Simulation summary

| Compound | Symmetry | Method | Result |
|---|---|---|---|
| K$_{2}$YNpTe$_{4}$ | P2/m, #10 | r2SCAN+rVV10 | electron density of states mass 1.2 m_e; effective density of conduction states at 300 K 3.3e+19 per cm³; distance to the next conduction band of its spin 0.00 eV; hole mass 1.8 m_e; hole density of states mass 2.2 m_e; effective density of valence states at 300 K 7.9e+19 per cm³ |
| Sr$_{3}$Ca$_{2}$Bi$_{4}$ | P2$_{1}$/c, #14 | r2SCAN+rVV10 | electron density of states mass 2.6 m_e; effective density of conduction states at 300 K 1.1e+20 per cm³; distance to the next conduction band 0.00 eV; hole mass 0.59 m_e; hole density of states mass 1.0 m_e; effective density of valence states at 300 K 2.5e+19 per cm³ |
| C$_{14}$H$_{26}$N$_{4}$O$_{8}$S | P1, #1 | r2SCAN+rVV10 | electron density of states mass 8.2 m_e; effective density of conduction states at 300 K 5.9e+20 per cm³; distance to the next conduction band 0.02 eV; hole density of states mass 15 m_e; effective density of valence states at 300 K 1.5e+21 per cm³; distance to the next valence band 0.28 eV |
| Cs$_{2}$SeCl$_{2}$F$_{4}$ | I4/mmm, #139 | r2SCAN+rVV10 | electron density of states mass 7.0 m_e; effective density of conduction states at 300 K 4.6e+20 per cm³; distance to the next conduction band 1.64 eV; hole mass 1.1 m_e; hole density of states mass 11 m_e; effective density of valence states at 300 K 9.3e+20 per cm³ |
| C$_{12}$H$_{13}$ClN$_{2}$O | Pmn2$_{1}$, #31 | r2SCAN+rVV10 | electron density of states mass 9.5 m_e; effective density of conduction states at 300 K 7.3e+20 per cm³; distance to the next conduction band 0.00 eV; hole mass 3.4 m_e; hole density of states mass 7.6 m_e; effective density of valence states at 300 K 5.2e+20 per cm³ |
| Li$_{2}$Tl$_{2}$MgF$_{6}$ | R$\bar{3}$m, #166 | r2SCAN | electron density of states mass 1.5 m_e; effective density of conduction states at 300 K 4.8e+19 per cm³; distance to the next conduction band 0.89 eV; hole mass 2.8 m_e; hole density of states mass 12 m_e; effective density of valence states at 300 K 1e+21 per cm³ |
| C$_{7}$H$_{13}$Cl$_{3}$HgN$_{2}$ | Cc, #9 | r2SCAN+rVV10 | electron density of states mass 2.3 m_e; effective density of conduction states at 300 K 8.9e+19 per cm³; distance to the next conduction band 0.30 eV; hole mass 6.8 m_e; hole density of states mass 7.2 m_e; effective density of valence states at 300 K 4.9e+20 per cm³ |
| Cs$_{3}$Y$_{2}$ScS$_{6}$ | C2/m, #12 | r2SCAN+rVV10 | electron density of states mass 1.3 m_e; effective density of conduction states at 300 K 3.5e+19 per cm³; distance to the next conduction band 0.50 eV; hole mass 0.98 m_e; hole density of states mass 1.9 m_e; effective density of valence states at 300 K 6.4e+19 per cm³ |
| Ce3N4 | R-3m | r2SCAN | electron density of states mass 19 m_e; effective density of conduction states at 300 K 2.1e+21 per cm³; distance to the next conduction band 0.04 eV; hole mass 1.5 m_e; hole density of states mass 4.5 m_e; effective density of valence states at 300 K 2.4e+20 per cm³ |
| Li2MnP4O12 | Pnma | r2SCAN+U | electron density of states mass 0.57 m_e; effective density of conduction states at 300 K 1.1e+19 per cm³; distance to the next conduction band of its spin 0.72 eV; hole mass 45 m_e; hole density of states mass 15 m_e; effective density of valence states at 300 K 1.4e+21 per cm³ |
| Cs3UF6 | C2/m | r2SCAN+U | electron density of states mass 0.32 m_e; effective density of conduction states at 300 K 4.6e+18 per cm³; distance to the next conduction band of its spin 1.59 eV; distance to the conduction bottom of the other spin 0.08 eV; hole density of states mass 40 m_e; effective density of valence states at 300 K 6.3e+21 per cm³ |
| Co$_{2}$Ti$_{3}$V(PO$_{4}$)$_{6}$ | P1, #1 | r2SCAN+U | electron density of states mass 8.8 m_e; effective density of conduction states at 300 K 6.6e+20 per cm³; distance to the next conduction band of its spin 0.04 eV; distance to the conduction bottom of the other spin 0.19 eV; hole density of states mass 16 m_e; effective density of valence states at 300 K 1.7e+21 per cm³ |
| RbAgCdCl$_{4}$ | P2$_{1}$/m, #11 | r2SCAN+rVV10 | electron density of states mass 0.45 m_e; effective density of conduction states at 300 K 7.7e+18 per cm³; distance to the next conduction band 1.45 eV; hole mass 2.5 m_e; hole density of states mass 6.9 m_e; effective density of valence states at 300 K 4.6e+20 per cm³ |
| CaCrO(AsO$_{4}$) | P2$_{1}$2$_{1}$2$_{1}$, #19 | r2SCAN+U | electron density of states mass 2.7 m_e; effective density of conduction states at 300 K 1.1e+20 per cm³; distance to the next conduction band of its spin 0.20 eV; hole density of states mass 22 m_e; effective density of valence states at 300 K 2.6e+21 per cm³; distance to the next valence band of its spin 0.00 eV |
| Mn$_{5}$SnO$_{8}$ | P1, #1 | r2SCAN+U | electron density of states mass 0.68 m_e; effective density of conduction states at 300 K 1.4e+19 per cm³; distance to the next conduction band of its spin 0.30 eV; distance to the conduction bottom of the other spin 0.00 eV; hole mass 3.4 m_e; hole density of states mass 7.8 m_e |
| C$_{10}$H$_{8}$CdCl$_{4}$N$_{2}$ | P2$_{1}$/c, #14 | r2SCAN+rVV10 | electron density of states mass 6.3 m_e; effective density of conduction states at 300 K 4e+20 per cm³; distance to the next conduction band 0.00 eV; hole mass 1.9 m_e; hole density of states mass 5.2 m_e; effective density of valence states at 300 K 2.9e+20 per cm³ |
| Na3PdSc3O8 | R-3m | r2SCAN | electron density of states mass 2.2 m_e; effective density of conduction states at 300 K 8.4e+19 per cm³; distance to the next conduction band 0.72 eV; hole mass 2.3 m_e; hole density of states mass 6.8 m_e; effective density of valence states at 300 K 4.4e+20 per cm³ |
| Fr2NiH4 | P42/mnm | r2SCAN | electron density of states mass 2.5 m_e; effective density of conduction states at 300 K 9.7e+19 per cm³; distance to the next conduction band 0.03 eV; hole mass 19 m_e; hole density of states mass 17 m_e; effective density of valence states at 300 K 1.7e+21 per cm³ |
| Cs$_{2}$RbInP$_{2}$ | Ibam, #72 | r2SCAN+rVV10 | electron density of states mass 0.22 m_e; effective density of conduction states at 300 K 2.6e+18 per cm³; distance to the next conduction band 0.45 eV; hole mass 1.5 m_e; hole density of states mass 2.5 m_e; effective density of valence states at 300 K 1e+20 per cm³ |
| C$_{9}$H$_{5}$BrO$_{2}$ | P2$_{1}$, #4 | r2SCAN+rVV10 | electron density of states mass 5.6 m_e; effective density of conduction states at 300 K 3.3e+20 per cm³; distance to the next conduction band 0.00 eV; hole mass 22 m_e; hole density of states mass 15 m_e; effective density of valence states at 300 K 1.4e+21 per cm³ |
| LaBS$_{3}$ | Pna2$_{1}$, #33 | r2SCAN | electron density of states mass 7.5 m_e; effective density of conduction states at 300 K 5.1e+20 per cm³; distance to the next conduction band 0.00 eV; hole mass 3.4 m_e; hole density of states mass 5.5 m_e; effective density of valence states at 300 K 3.2e+20 per cm³ |
| Rb$_{3}$NiO$_{3}$ | Cmcm, #63 | r2SCAN+U | electron density of states mass 25 m_e; effective density of conduction states at 300 K 3.2e+21 per cm³; distance to the next conduction band of its spin 0.00 eV; hole mass 28 m_e; hole density of states mass 21 m_e; effective density of valence states at 300 K 2.4e+21 per cm³ |
| BaBi$_{2}$Ta$_{2}$O$_{9}$ | I4/mmm, #139 | r2SCAN | electron density of states mass 1.4 m_e; effective density of conduction states at 300 K 4e+19 per cm³; distance to the next conduction band 0.00 eV; hole mass 2.8 m_e; hole density of states mass 4.4 m_e; effective density of valence states at 300 K 2.3e+20 per cm³ |
| Cs$_{2}$TiSeS$_{2}$ | Cmcm, #63 | r2SCAN+rVV10 | electron density of states mass 3.2 m_e; effective density of conduction states at 300 K 1.5e+20 per cm³; distance to the next conduction band 0.64 eV; hole mass 0.86 m_e; hole density of states mass 2.1 m_e; effective density of valence states at 300 K 7.8e+19 per cm³ |
| Mg$_{2}$GaVN$_{4}$ | Pmn2$_{1}$, #31 | r2SCAN | electron density of states mass 8.7 m_e; effective density of conduction states at 300 K 6.4e+20 per cm³; distance to the next conduction band 0.00 eV; hole mass 1.7 m_e; hole density of states mass 2.7 m_e; effective density of valence states at 300 K 1.1e+20 per cm³ |
| Sr$_{3}$CaSe$_{4}$ | Cmmm, #65 | r2SCAN+rVV10 | electron density of states mass 0.84 m_e; effective density of conduction states at 300 K 1.9e+19 per cm³; distance to the next conduction band 0.01 eV; hole mass 0.80 m_e; hole density of states mass 1.6 m_e; effective density of valence states at 300 K 5e+19 per cm³ |
| MgCrSi$_{2}$O$_{6}$ | Pbca, #61 | r2SCAN+U | electron density of states mass 15 m_e; effective density of conduction states at 300 K 1.4e+21 per cm³; distance to the next conduction band of its spin 0.00 eV; hole density of states mass 30 m_e; effective density of valence states at 300 K 4.1e+21 per cm³; distance to the next valence band of its spin 0.00 eV |
| Pr$_{2}$(CN$_{2}$)$_{3}$ | C2/m, #12 | r2SCAN | electron density of states mass 2.0 m_e; effective density of conduction states at 300 K 7.2e+19 per cm³; distance to the next conduction band 1.09 eV; hole mass 2.2 m_e; hole density of states mass 4.3 m_e; effective density of valence states at 300 K 2.2e+20 per cm³ |
| C$_{13}$H$_{18}$O$_{2}$ | P$\bar{1}$, #2 | r2SCAN+rVV10 | electron density of states mass 4.9 m_e; effective density of conduction states at 300 K 2.7e+20 per cm³; distance to the next conduction band 0.26 eV; hole mass 18 m_e; hole density of states mass 12 m_e; effective density of valence states at 300 K 1e+21 per cm³ |
| CuBS2 | P21 | r2SCAN | electron density of states mass 2.6 m_e; effective density of conduction states at 300 K 1e+20 per cm³; distance to the next conduction band 0.69 eV; hole mass 1.8 m_e; hole density of states mass 4.3 m_e; effective density of valence states at 300 K 2.2e+20 per cm³ |
| Sr$_{6}$Si$_{2}$O | P2$_{1}$/c, #14 | r2SCAN | electron density of states mass 2.6 m_e; effective density of conduction states at 300 K 1.1e+20 per cm³; distance to the next conduction band 0.00 eV; hole mass 2.4 m_e; hole density of states mass 3.0 m_e; effective density of valence states at 300 K 1.3e+20 per cm³ |
| K$_{2}$PdAt$_{4}$ | P4/mmm, #123 | r2SCAN+rVV10 | electron density of states mass 0.68 m_e; effective density of conduction states at 300 K 1.4e+19 per cm³; distance to the next conduction band 4.01 eV; hole mass 0.61 m_e; hole density of states mass 0.86 m_e; effective density of valence states at 300 K 2e+19 per cm³ |